DD-PBE0 gives interstitial oxygen in amorphous indium gallium zinc oxide (In:Ga:Zn = 2:3:1) (site forming a peroxide in charge state 0, one O bonded to Ga (1.97 Å) and two In (2.33 and 2.58 Å), the other to two In (2.29 and 2.43 Å)) (remark: a learned potential made the glass; not checked against measurements, and a related check on crystals missed; a single hole may be bound too weakly; one site in one model) a trap depth E_c − E_t (0/1-) of 1.48 eV, a trap depth E_c − E_t (1-/2-) of 1.92 eV, a trap level E_t − E_v (0/1-) of 2.36 eV and a trap level E_t − E_v (1-/2-) of 1.92 eV.
r2SCAN+rVV10 gives the reaction O-H* + Hf(NEtMe)4 → O-Hf(NEtMe)3* + HNEtMe (first ligand exchange) on hydroxylated monoclinic ZrO2(-111), with 2.3 terminal OH, 2.3 bridging OH and 2.3 H2O per nm² (surface cell area 1.33 nm²) (remark: not checked against measurements; other bonds change too) a precursor-state adsorption energy before reaction (negative = bound) of -1.48 eV.
CCSD(T)//PBE0-D3(BJ) gives the gas-phase reaction TiCp(OMe)3 + H2 → TiCpH(OMe)2 + MeOH (remark: not checked against measurements) a heat of reaction at 298 K (ΔH, negative if exothermic) of 113.8 kJ/mol.
PW6B95-D3(BJ)//ωB97X-D3(BJ) predicts that the gas-phase reaction Ru(C2H5)Cp(CO)2 + SiH(NH2)3 → RuH(C2H5)(CO)2 + Si(NH2)3(cyclo[CHCHCHCHCH]) (second reactant: a molecular model of a hydride on nitride; surface modeled: silicon nitride) (remark: not checked against measurements; the saddle lies below the separated products; another of the model's groups binds in the highest saddle, which may lie too low) has a H(TS) − H(separated reactants) at 298 K on the singlet (S = 0) surface of 151.3 kJ/mol.
r2SCAN ΔSCF on r2SCAN+rVV10 geometries gives a Cl atom (bonded to Si; one of 4 alike) of intact adsorbed Si2Cl6 on bare Ru(0001) (coverage 0.99 per nm²) (remark: its lab check passed, but had no case like this; at best metastable, as a reacted form is lower; a charge-transfer final state, so the main line may lie higher) a Cl 2p3/2 core-electron binding energy (CEBE) from E_F on a scale anchored to one measured line of 200.50 eV.
B2GP-PLYP-D3(BJ)//ωB97X-D3(BJ) gives gaseous ZnH(NEtMe) (name: (ethylmethylamido)hydridozinc) (remark: not checked against measurements) a VIE of 7.66 eV and an IP_ad of 7.46 eV.
HSE06 on r2SCAN+rVV10 geometries gives wurtzite Al0.75Sc0.25N with 16.7% La on the cation sublattice ((0001) film, -2% biaxial strain, Al28Sc12La8N48 SQS cell, homogeneous polarization switching via the h-BN-like structure) a calculated band gap E_g (at the transition state) of 2.80 eV.
PBE0-D3(BJ)//ωB97X-D3(BJ) predicts that the gas-phase dissociative ionization e⁻ + ZrCp(NMe2) → Zr(NMe2) + Cp⁺ + 2 e⁻ (remark: not checked against measurements; a ground state's spin is unsure) has a thermochemical reaction threshold ΔE(0 K) of 12.82 eV.
r²SCAN gives heavily thallium-doped In2O3 (Ia-3) with 6.25% indium-site substitution (1.9×10²¹ cm⁻³) (periodic array of neutral dopants, site beside 6 O, at the undoped r2SCAN lattice, site symmetry 2) (remark: not checked against measurements; another form is close in energy, and other methods may prefer it) an average Tl nearest-neighbor distance of 2.261 Å, a shortest bond length around Tl of 2.193 Å, a largest first-shell Tl–neighbor separation of 2.297 Å, a magnitude of the Tl off-centring from the lattice site of 0.01 Å, an average nearest-neighbor distance of the replaced atom in the undoped crystal of 2.189 Å and a ⟨Δa/a⟩ expected on full cell relaxation of 0.276 %.
r2SCAN+rVV10//rev-vdW-DF2 gives the reaction SiBr2N(CH3)2* → SiBrN(CH3)2* + Br* on Si-terminated TiSi(210) (axes b < c < a) (remark: not checked against measurements) a reaction energy E_rxn, non-interacting separate adsorbates of -0.24 eV.
RPBE//rev-vdW-DF2 gives the reaction ZrI2* + H* → ZrI* + HI* on Si-terminated ZrSi2(021) (axes c < a < b) (remark: this method puts whole depositions too far uphill) a reaction energy E_rxn, non-interacting separate adsorbates of 1.73 eV.
GGA-PBEsol predicts that chemical (antisite) disorder in Re-Al compound Re2Al (I4/mmm) (chemical long-range order 0.74 on a scale from 0 for random to 1 for ordered) (remark: a cell changed shape, which a film might not allow) has a typical Al–Al nearest-neighbor distance of 2.73 Å, a typical nearest-neighbor distance from Al to Re of 2.61 Å and a typical Re–Re nearest-neighbor distance of 2.61 Å.
LDA predicts that erbium-doped TiO2 anatase (2 Er in place of titanium and 1 vacant oxygen site in 12 formula units) (most stable of the configurations tested, unstressed P1 structure, axes as in ideal anatase with a ≤ b, single-domain constant-strain values at 0 K) (remark: the same calculation in r2SCAN+rVV10 missed its lab check) has a smallest principal static dielectric constant ε_s,min of 20.8, an intermediate principal value of the static permittivity tensor of 36.2 and a largest principal static dielectric constant of 45.8.
B3LYP-D4/C-PCM predicts that the intermediate in the aqueous oxidation of the Si-Ge bond of Si(OSiH3)2(GeH3)-GeH3 (a cluster model of SiGe under its native oxide) by peracetic acid (3 further explicit waters, etchant at 1 mol/L, multistep oxidation; at this point: adduct) has a Si(central)–Ge(leaving) bond length of 2.410 Å.
LAK on r2SCAN geometries predicts that a Zn atom (bonded to 4 O at 1.93 to 2.05 Å) (the lower in coupling of 2 such) in a-In–Ga–Zn–O with cation ratio In:Ga:Zn = 1:1:2 (undefected host, quenched structure no. 5) (remark: such values missed their lab check; a learned potential made the glass) has a QCC C_Q for Zn-67 of -14.7 MHz.
ωB97M-V//r2SCAN+rVV10 predicts that the reaction Ni(HCOO)* + Cl* → Ni vacancy + NiCl(HCOO)(g) at a top Ni atom (originally bonded to 5 Cl) on NiCl2(10-14) surface (surface unit cell of 1.44 nm²) (remark: not checked against measurements) has an energy to desorb the etch product of 3.29 eV.